## rutile MgF2 (P42/mnm), -0.5% biaxial strain in the (001) plane
PBEsol results
minimum optical phonon frequency ω_min at the Γ point (imaginary modes negative): 79.93 cm⁻¹
mean high-frequency relative permittivity: 2.001
polarization-averaged long-wavelength refractive index: 1.415
birefringence (n_e − n_o): 0.011
measured: unstrained MgF2 (P42/mnm): refractive index 1.39 (at 633 nm), size of the birefringence 0.012 (single crystal, green light, optically positive); unstrained MgF2 (rutile, P42/mnm): electronic permittivity 1.9

## ZnCdTe2 (P-4m2, #115), under uniaxial strain of -1% in the [100] direction
HSE06@PBE results
computed electronic band gap: 1.66 eV